compound  case  functional  remark  total electron-impact ionization cross section Q_ion(70 eV) [Å²]  total electron-impact ionization cross section Q_ion(100 eV) [Å²]  total electron-impact ionization cross section Q_ion(200 eV) [Å²]  total electron-impact ionization cross section Q_ion(500 eV) [Å²]  total electron-impact ionization cross section Q_ion(1000 eV) [Å²]
gaseous TaF3Cl  name: chlorotrifluorotantalum  binary-encounter-Bethe (BEB) theory on Hartree-Fock orbitals with an ωB97M-V threshold  not checked against measurements; Hartree-Fock's electronic state may differ from DFT's  8.75  9.08  7.95  5.08  3.19
gaseous 1-C6H12  name: 1-hexene  binary-encounter-Bethe (BEB) theory on Hartree-Fock orbitals with an ωB97M-V threshold  not checked against measurements  15.3  15.0  11.8  6.91  4.18
gaseous SnCl2(C2H4)  name: dichloro(ethylene)tin  binary-encounter-Bethe (BEB) theory on Hartree-Fock orbitals with an ωB97M-V threshold  not checked against measurements  15.3  14.5  11.1  6.28  3.75
gaseous SnF2I  name: difluoroiodotin  binary-encounter-Bethe (BEB) theory on Hartree-Fock orbitals with an ωB97M-V threshold  not checked against measurements  9.46  9.20  7.37  4.41  2.70
gaseous IrH(PF3)2  name: hydridobis(trifluorophosphine)iridium  binary-encounter-Bethe (BEB) theory on Hartree-Fock orbitals with an ωB97M-V threshold  not checked against measurements; Hartree-Fock's electronic state may differ from DFT's  15.8  16.3  14.3  9.19  5.78
gaseous Hf(OMe)4(NHMe2)  name: (dimethylamine)tetramethoxohafnium  binary-encounter-Bethe (BEB) theory on Hartree-Fock orbitals with an ωB97M-V threshold  not checked against measurements; Hartree-Fock's electronic state may differ from DFT's  29.5  29.4  24.2  14.6  8.92
gaseous Ti(NHMe)4  name: tetrakis(methylamido)titanium  binary-encounter-Bethe (BEB) theory on Hartree-Fock orbitals with an ωB97M-V threshold  not checked against measurements; Hartree-Fock's electronic state may differ from DFT's  24.9  24.4  19.6  11.6  7.05
gaseous InMe2(SiMe3)  name: dimethyl(trimethylsilyl)indium  binary-encounter-Bethe (BEB) theory on Hartree-Fock orbitals with an ωB97M-V threshold  not checked against measurements  22.5  21.7  17.0  9.99  6.07
gaseous ZrCl3(NEtMe)  name: trichloro(ethylmethylamido)zirconium  binary-encounter-Bethe (BEB) theory on Hartree-Fock orbitals with an ωB97M-V threshold  not checked against measurements; Hartree-Fock's electronic state may differ from DFT's  22.3  21.7  17.2  10.1  6.09
gaseous GeH3(tBu)  name: (tert-butyl)germane  binary-encounter-Bethe (BEB) theory on Hartree-Fock orbitals with an ωB97M-V threshold  not checked against measurements  15.1  14.5  11.2  6.45  3.88
gaseous Se(NMe2)2  name: bis(dimethylamido)selenium  binary-encounter-Bethe (BEB) theory on Hartree-Fock orbitals with an ωB97M-V threshold  not checked against measurements  19.4  18.8  14.8  8.62  5.21
gaseous Ga(SiH3)3  name: tris(silyl)gallium  binary-encounter-Bethe (BEB) theory on Hartree-Fock orbitals with an ωB97M-V threshold  not checked against measurements  16.7  15.4  11.5  6.56  3.97
gaseous IrCl(PF3)2  name: chlorobis(trifluorophosphine)iridium  binary-encounter-Bethe (BEB) theory on Hartree-Fock orbitals with an ωB97M-V threshold  not checked against measurements; Hartree-Fock's electronic state may differ from DFT's  16.9  17.5  15.3  9.73  6.11
gaseous RuO2I  name: iododioxoruthenium  binary-encounter-Bethe (BEB) theory on Hartree-Fock orbitals with an ωB97M-V threshold  not checked against measurements; Hartree-Fock's electronic state may differ from DFT's  11.0  10.8  8.80  5.31  3.26
gaseous VOCl  name: chlorooxovanadium  binary-encounter-Bethe (BEB) theory on Hartree-Fock orbitals with an ωB97M-V threshold  not checked against measurements; Hartree-Fock's electronic state may differ from DFT's  7.69  7.66  6.37  3.91  2.41
gaseous OsS2  name: osmium disulfide  binary-encounter-Bethe (BEB) theory on Hartree-Fock orbitals with an ωB97M-V threshold  not checked against measurements; its ionization threshold is unsure; Hartree-Fock's electronic state may differ from DFT's  12.1  11.5  8.81  5.06  3.04